Computed values

HSE06 ΔSCF on r²SCAN+rVV10 geometries gives a surface O atom (bonded to Si, and to C of the adsorbate; 0.2 Å below the adsorbate-free surface's top heavy atom) beside reacted butanal (inserted into a surface Si-O bond) on surface of dried amorphous SiO₂, with exposed Si atoms under strain and 1.4 free OH per square nanometre (surface concentration Γ = 0.69 nm⁻²) (remark: its lab check passed, but had no case like this; one small patch, and a learned potential made the glass; the surface is metastable, as it has a lower form; other products may be lower) a BE(O 1s) relative to E_vac of the surface prior to adsorption (single-line experimental calibration) of 538.13 eV and a ΔE_B(O 1s) relative to the substrate line of -0.03 eV.
RPBE ΔSCF on r²SCAN+rVV10 geometries predicts that an O atom (bonded to H and C) of gaseous 1-dimethylamino-2-methyl-2-propanol (Hdmamp) (gas phase, single molecule) has an O 1s BE (vs. E_vac, one-point calibration to experiment) of 537.65 eV and an O 1s chemical shift referenced to the oxygen atom bonded to 2 H in the free H₂O molecule of -2.25 eV.
HSE06 ΔSCF on r²SCAN+rVV10 geometries gives an O atom (bonded to C, and to Al of the surface) of intact adsorbed HCHO on amorphous Al2O3 with 7.2 OH per nm² (coverage 0.90 per nm²) (remark: one small patch, and a learned potential made the glass; the surface is metastable, as it has a lower form; at best metastable, as a reacted form is lower; less sure, as electrons probably drifted into a level that the hole pulls down) a BE(O 1s) relative to E_vac of the surface prior to adsorption (single-line experimental calibration) of 539.36 eV and a ΔE_B(O 1s) relative to the substrate line of 3.37 eV.
r²SCAN ΔSCF on r²SCAN+rVV10 geometries predicts that a surface O atom (bonded to Ru, and to Al of the adsorbate; 0.8 Å above the adsorbate-free surface's top heavy atom) beside reacted AlH3(NMe3) (split into C3H11AlN (on O and Ru) and H (on Ru)) on O-precovered Ru(0001) (0.25 ML, hcp sites, 2×2) (surface concentration Γ = 0.99 nm⁻²) (remark: its lab check passed, but had no case like this; other products may be lower) has an E_B(O 1s) (E_F = 0, calibrated to one experimental line) of 528.55 eV.